Computed values

* ScVSi in Pnma: r²SCAN E_form -0.67 eV/atom
* monoclinic Cs₄SnGeS₆ in Cm, no. 8: r2SCAN+rVV10 calculated lowest direct energy gap with spin–orbit effects 2.91 eV
* trigonal CrW₂O₆ in P3, no. 143: HSE06 largest sphere-integrated Cr moment magnitude 2.55 Bohr magnetons, largest sphere-integrated W moment magnitude 0.91 Bohr magnetons
* trigonal RbScVBr₆ in P3̄1c, no. 163: r2SCAN+U+rVV10 me* 28.00 m₀
* tetragonal Hf₄Mn₃Ru in P4/mmm, no. 123: r²SCAN V/N 16.4 Å³/atom
* Pt5ZnGa2 in Cmmm: r²SCAN C44 114 GPa, C55 75.6 GPa, C66 93.7 GPa
* monoclinic ScAgGa in C2/m, no. 12: r²SCAN occupation n_4p per Ga atom 2.8, Ga 4p-band center vs. EF (occupied states) -2.69 eV
* rhombohedral Ba₂Sr(AsO₄)₂ in R3̄m, no. 166: r2SCAN shifted to the HSE06 gap direct absorption onset at α = 1 μm⁻¹ 6.61 eV, calculated absorption onset energy minus bandgap 0.35 eV, direct absorption onset at α = 10 μm⁻¹ 7.15 eV, direct contribution to the absorption coefficient at 589 nm 0.00 per μm, theoretical maximum power conversion efficiency of a 0.5 μm thick solar cell from direct absorption 0.0 %
* tetragonal CoRhAs in P4/nmm, no. 129: r2SCAN + spin-orbit coupling magnetocrystalline anisotropy constant 0.35 MJ/m³, magnetic anisotropy ΔE 0.086 meV per magnetic atom
* tetragonal MgMnGaO₄ in P4₁22, no. 91: r2SCAN+U E_form -2.37 eV/atom
* rhombohedral BaZn(CO₃)₂ in R3̄, no. 148: r²SCAN E_form -1.99 eV/atom
* monoclinic Pd₂Au in C2/c, no. 15: r²SCAN μ0M 0.079 T, spin polarisation at the Fermi level -55 %
* orthorhombic RbGeSbO₅ in Pna2₁, no. 33: r²SCAN occupation n_5s per Sb atom 0.7, centroid of the occupied Sb 5s PDOS (E_VBM = 0) -8.02 eV, occupation n_5p per Sb atom 1.1, centroid of the occupied Sb 5p PDOS (E_VBM = 0) -4.50 eV, occupation n_2p per O atom 5.1, centroid of the occupied O 2p PDOS (E_VBM = 0) -1.96 eV
* monoclinic CaPb₂O₂Cl₂ in C2/m, no. 12: r2SCAN+rVV10 pressure coefficient of the band gap dE_g/dP -106 meV/GPa, calculated ∂Eg/∂(ln V) 3.00 eV, calculated volume deformation potential of the minimum direct band gap 1.89 eV, hydrostatic bulk modulus 28.1 GPa
* orthorhombic Li₄CaB₁₀O₁₆(OH)₄ in Pnc2, no. 30: r²SCAN mean Bader basin volume V_Bader of Li 3.1 Å3, mean Bader basin volume V_Bader of Ca 12.3 Å3, mean Bader basin volume V_Bader of H 3.2 Å3, mean Bader basin volume V_Bader of B 1.3 Å3, mean Bader basin volume V_Bader of O 14.4 Å3
* monoclinic InBi₂ in P2₁/m, no. 11: r2SCAN+rVV10 interband ε2 at 0.5 eV 62, interband ε2 at 0.75 eV 47, interband ε2 at 1 eV 47, interband ε2 at 1.25 eV 47, interband ε2 at 1.5 eV 42, interband ε2 at 2 eV 30
* tetragonal Na₂RuF₆ in P4₂/mnm, no. 136: r²SCAN E_form -2.53 eV/atom
* orthorhombic C₅H₄BrNO₃ in Pna2₁, no. 33: r2SCAN+rVV10 E_form -0.16 eV/atom
* trigonal ordered Cd₀.₅Zn₀.₅Te in P3m1, no. 156: r2SCAN+rVV10 bulk modulus B 46 GPa
* monoclinic Ag₃(PF₆)Br₂ in C2/m, no. 12: r²SCAN C11 46.7 GPa, C12 26.6 GPa, C13 15.2 GPa, C22 31.4 GPa, C23 19.7 GPa, C33 27.6 GPa
* orthorhombic ScPt₂Si in Cmcm, no. 63: r²SCAN interband ε2 at 3 eV 19, interband ε2 at 5 eV 10
* tetragonal CoNiPd₂ in P4/mmm, no. 123: r²SCAN σ_abs/V for a small spherical nanoparticle in water at λ = 400–700 nm 15 μm²/μm³, σ_abs/V for a small spherical nanoparticle in water at λ = 700–1350 nm 4.0 μm²/μm³
* C8H12NO5PS2 in P21/m: r2SCAN + spin-orbit coupling hole-band spin splitting 0.00 meV, valence-band spin-splitting strength αv 0.00 eV Å, SOC-induced conduction-band spin splitting 0.00 meV, CB spin-splitting coefficient α 0.00 eV Å
* Mg3Pd4Cu in R-3m: r²SCAN orbital-resolved DOS at EF for Pd 4d (eV⁻¹ per Pd atom) 0.24, orbital-resolved DOS at EF for Cu 3d (eV⁻¹ per Cu atom) 0.091